formula & space group & method & ΔE$_f$ [eV per atom] \\
\hline
Mn$_2$CoPdSb$_2$ & R3m & DFT (PBE) & -0.1 \\